RuCo6Ni (P4/mmm) was studied in DFT-PBEsol (remark: without LO-TO splitting), where its maximum zone-center phonon frequency (no LO-TO splitting) equals 258 1/cm.